| Crystal | Space group | Functional | Incompressibility [GPa] |
|---|---|---|---|
| GaNi4Sc | F-43m | SevenNet-0 (machine-learned potential) | 162 |